When Ba2YWO6 (R-3m) is calculated with HSE06, the calculated energy gap is 0.78 eV.

When CuNpCl5 (C2/c) is calculated with HSE06, the calculated energy gap is 1.83 eV.

We ran r²SCAN on Na4AgPu3S8 (R-3m) and found that its calculated energy gap is 0.00 eV.

When Bi2V3(PO4)6 (P1) is calculated with HSE06, the calculated energy gap is 2.12 eV.

When CsNbV2O8 (P21/m) is calculated with HSE06, the calculated energy gap is 4.01 eV.

When LiReO4 (P-1) is calculated with HSE06, the calculated energy gap is 5.74 eV.

We ran HSE06 on CuIrSiS4 (Imma) and found that its calculated energy gap is 2.06 eV.

We ran HSE06 on Ag2W2O7 (C2/m) and found that its calculated energy gap is 3.22 eV.